{"compound": "gas-phase reaction Hf(NEt2)4 → HfH(NEt2)3 + EtN=CHMe", "method": "transition-state theory on PBE0-D3(BJ)", "remark": "not checked against measurements; the saddle lies below the separated products", "log10 of the HPL rate constant k∞ in s⁻¹ at 200 °C": -6.4, "log10 of the HPL rate constant k∞ in s⁻¹ at 300 °C": -3.0, "log10 of the HPL rate constant k∞ in s⁻¹ at 400 °C": -0.6}
{"compound": "gas-phase reaction Zr(NMe2)3(OEt) → ZrH(NMe2)3 + MeCHO", "method": "transition-state theory on PBE0-D3(BJ)", "remark": "not checked against measurements; the saddle lies below the separated products", "log10 of the HPL rate constant k∞ in s⁻¹ at 200 °C": -11.1, "log10 of the HPL rate constant k∞ in s⁻¹ at 300 °C": -6.9, "log10 of the HPL rate constant k∞ in s⁻¹ at 400 °C": -3.9}
{"compound": "gas-phase reaction AlCl2(NEtMe) → AlHCl2 + MeN=CHMe", "method": "transition-state theory on ωB97M(2)//PBE0-D3(BJ)", "remark": "not checked against measurements; the saddle lies below the separated products", "log10 of the HPL rate constant k∞ in s⁻¹ at 200 °C": -3.8, "log10 of the HPL rate constant k∞ in s⁻¹ at 300 °C": -0.8, "log10 of the HPL rate constant k∞ in s⁻¹ at 400 °C": 1.3}
{"compound": "the gas-phase reaction GeH3(NHtBu) → GeH3(NH2) + Me2C=CH2", "method": "transition-state theory on r2SCAN-D4//PBE0-D3(BJ)", "remark": "not checked against measurements", "log10 of the HPL rate constant k∞ in s⁻¹ at 200 °C": -16.1, "log10 of the HPL rate constant k∞ in s⁻¹ at 300 °C": -10.9, "log10 of the HPL rate constant k∞ in s⁻¹ at 400 °C": -7.3}
{"compound": "the gas-phase reaction Mg(nPr)2 → MgH(nPr) + propene", "method": "transition-state theory on ωB97M(2)//PBE0-D3(BJ)", "remark": "not checked against measurements", "log10 of the HPL rate constant k∞ in s⁻¹ at 200 °C": -2.0, "log10 of the HPL rate constant k∞ in s⁻¹ at 300 °C": 0.7, "log10 of the HPL rate constant k∞ in s⁻¹ at 400 °C": 2.6}
{"compound": "gas-phase reaction Mo(O)HF2 → MoOF + HF", "method": "transition-state theory on ωB97M-V", "remark": "not checked against measurements; the saddle lies below the separated products; the products need a change of spin", "log10 of the HPL rate constant k∞ in s⁻¹ at 200 °C": -11.2, "log10 of the HPL rate constant k∞ in s⁻¹ at 300 °C": -6.8, "log10 of the HPL rate constant k∞ in s⁻¹ at 400 °C": -3.8}
{"compound": "gas-phase reaction GeMe3(tBu) → GeHMe3 + Me2C=CH2", "method": "transition-state theory on ωB97M-V//PBE0-D3(BJ)", "remark": "not checked against measurements", "log10 of the HPL rate constant k∞ in s⁻¹ at 200 °C": -30.6, "log10 of the HPL rate constant k∞ in s⁻¹ at 300 °C": -22.8, "log10 of the HPL rate constant k∞ in s⁻¹ at 400 °C": -17.3}
{"compound": "gas-phase reaction BCl2(NHiPr) → BCl2(NH2) + propene", "method": "transition-state theory on r2SCAN-D4//PBE0-D3(BJ)", "remark": "not checked against measurements", "log10 of the HPL rate constant k∞ in s⁻¹ at 200 °C": -19.5, "log10 of the HPL rate constant k∞ in s⁻¹ at 300 °C": -13.7, "log10 of the HPL rate constant k∞ in s⁻¹ at 400 °C": -9.5}
{"compound": "gas-phase reaction TaF4(OiPr) → TaF4(OH) + propene", "method": "transition-state theory on ωB97M-V//PBE0-D3(BJ)", "remark": "not checked against measurements", "log10 of the HPL rate constant k∞ in s⁻¹ at 200 °C": -7.0, "log10 of the HPL rate constant k∞ in s⁻¹ at 300 °C": -3.5, "log10 of the HPL rate constant k∞ in s⁻¹ at 400 °C": -1.0}
{"compound": "gas-phase reaction SeH(OiPr) → SeH(OH) + propene", "method": "transition-state theory on ωB97M(2)//PBE0-D3(BJ)", "remark": "not checked against measurements", "log10 of the HPL rate constant k∞ in s⁻¹ at 200 °C": -12.8, "log10 of the HPL rate constant k∞ in s⁻¹ at 300 °C": -8.2, "log10 of the HPL rate constant k∞ in s⁻¹ at 400 °C": -4.9}
{"compound": "gas-phase reaction Ag(OEt) → Ag(OH) + C2H4", "method": "transition-state theory on r2SCAN-D4//ωB97M-V", "remark": "not checked against measurements; the program warned about an electronic state", "log10 of the HPL rate constant k∞ in s⁻¹ at 200 °C": -6.5, "log10 of the HPL rate constant k∞ in s⁻¹ at 300 °C": -3.1, "log10 of the HPL rate constant k∞ in s⁻¹ at 400 °C": -0.7}
{"compound": "gas-phase reaction Ti(iPr)(OMe)3 → TiH(OMe)3 + propene", "method": "transition-state theory on PBE0-D3(BJ)", "remark": "not checked against measurements", "log10 of the HPL rate constant k∞ in s⁻¹ at 200 °C": -4.1, "log10 of the HPL rate constant k∞ in s⁻¹ at 300 °C": -1.1, "log10 of the HPL rate constant k∞ in s⁻¹ at 400 °C": 1.0}
{"compound": "the gas-phase reaction ZnH(tBu) → ZnH2 + Me2C=CH2", "method": "transition-state theory on ωB97M-V//PBE0-D3(BJ)", "remark": "not checked against measurements", "log10 of the HPL rate constant k∞ in s⁻¹ at 200 °C": -7.3, "log10 of the HPL rate constant k∞ in s⁻¹ at 300 °C": -3.7, "log10 of the HPL rate constant k∞ in s⁻¹ at 400 °C": -1.1}
{"compound": "gas-phase reaction MoEt4 → MoHEt3 + C2H4", "method": "transition-state theory on CCSD(T)//PBE0-D3(BJ)", "remark": "not checked against measurements", "log10 of the HPL rate constant k∞ in s⁻¹ at 200 °C": -2.8, "log10 of the HPL rate constant k∞ in s⁻¹ at 300 °C": -0.2, "log10 of the HPL rate constant k∞ in s⁻¹ at 400 °C": 1.7}
{"compound": "gas-phase reaction Ta(NtBu)H(NMe2)2 → Ta(NtBu)(NMe2) + HNMe2", "method": "transition-state theory on r2SCAN-D4//PBE0-D3(BJ)", "remark": "not checked against measurements; the saddle lies below the separated products", "log10 of the HPL rate constant k∞ in s⁻¹ at 200 °C": -19.3, "log10 of the HPL rate constant k∞ in s⁻¹ at 300 °C": -12.7, "log10 of the HPL rate constant k∞ in s⁻¹ at 400 °C": -8.0}
{"compound": "gas-phase reaction Sn(OtBu)4 → Sn(OH)(OtBu)3 + Me2C=CH2", "method": "transition-state theory on ωB97M(2)//PBE0-D3(BJ)", "remark": "not checked against measurements", "log10 of the HPL rate constant k∞ in s⁻¹ at 200 °C": -11.7, "log10 of the HPL rate constant k∞ in s⁻¹ at 300 °C": -7.1, "log10 of the HPL rate constant k∞ in s⁻¹ at 400 °C": -3.8}
{"compound": "the gas-phase reaction ZnMe(OiPr) → ZnMe(OH) + propene", "method": "transition-state theory on PBE0-D3(BJ)", "remark": "not checked against measurements", "log10 of the HPL rate constant k∞ in s⁻¹ at 200 °C": -13.7, "log10 of the HPL rate constant k∞ in s⁻¹ at 300 °C": -8.8, "log10 of the HPL rate constant k∞ in s⁻¹ at 400 °C": -5.4}
{"compound": "gas-phase reaction TiCp2(OiPr)2 → TiCp2H(OiPr) + Me2CO", "method": "transition-state theory on r2SCAN-D4//PBE0-D3(BJ)", "remark": "not checked against measurements", "log10 of the HPL rate constant k∞ in s⁻¹ at 200 °C": -8.4, "log10 of the HPL rate constant k∞ in s⁻¹ at 300 °C": -4.7, "log10 of the HPL rate constant k∞ in s⁻¹ at 400 °C": -2.0}
{"compound": "the gas-phase reaction ZnMe(NHiPr) → ZnMe(NH2) + propene", "method": "transition-state theory on ωB97M(2)//PBE0-D3(BJ)", "remark": "not checked against measurements", "log10 of the HPL rate constant k∞ in s⁻¹ at 200 °C": -17.3, "log10 of the HPL rate constant k∞ in s⁻¹ at 300 °C": -12.0, "log10 of the HPL rate constant k∞ in s⁻¹ at 400 °C": -8.3}
{"compound": "the gas-phase reaction SiMe3(NiPr2) → SiMe3(NHiPr) + propene", "method": "transition-state theory on ωB97M(2)//PBE0-D3(BJ)", "remark": "not checked against measurements", "log10 of the HPL rate constant k∞ in s⁻¹ at 200 °C": -18.3, "log10 of the HPL rate constant k∞ in s⁻¹ at 300 °C": -12.8, "log10 of the HPL rate constant k∞ in s⁻¹ at 400 °C": -8.9}
{"compound": "gas-phase reaction Ge(NEtMe)4 → Ge(NHMe)(NEtMe)3 + C2H4", "method": "transition-state theory on ωB97M(2)//PBE0-D3(BJ)", "remark": "not checked against measurements", "log10 of the HPL rate constant k∞ in s⁻¹ at 200 °C": -16.8, "log10 of the HPL rate constant k∞ in s⁻¹ at 300 °C": -11.5, "log10 of the HPL rate constant k∞ in s⁻¹ at 400 °C": -7.7}
{"compound": "gas-phase reaction MoO2HI → MoO2 + HI", "method": "transition-state theory on ωB97M-V//PBE0-D3(BJ)", "remark": "not checked against measurements; the saddle lies below the separated products; spin-contaminated; the products need a change of spin", "log10 of the HPL rate constant k∞ in s⁻¹ at 200 °C": -15.2, "log10 of the HPL rate constant k∞ in s⁻¹ at 300 °C": -9.6, "log10 of the HPL rate constant k∞ in s⁻¹ at 400 °C": -5.6}
{"compound": "the gas-phase reaction GeH3(NEt2) → GeH3(NHEt) + C2H4", "method": "transition-state theory on CCSD(T)//PBE0-D3(BJ)", "remark": "not checked against measurements", "log10 of the HPL rate constant k∞ in s⁻¹ at 200 °C": -16.5, "log10 of the HPL rate constant k∞ in s⁻¹ at 300 °C": -11.3, "log10 of the HPL rate constant k∞ in s⁻¹ at 400 °C": -7.6}
{"compound": "gas-phase reaction VO(OiPr)3 → VO(OH)(OiPr)2 + propene", "method": "transition-state theory on PBE0-D3(BJ)", "remark": "not checked against measurements", "log10 of the HPL rate constant k∞ in s⁻¹ at 200 °C": -11.6, "log10 of the HPL rate constant k∞ in s⁻¹ at 300 °C": -7.0, "log10 of the HPL rate constant k∞ in s⁻¹ at 400 °C": -3.8}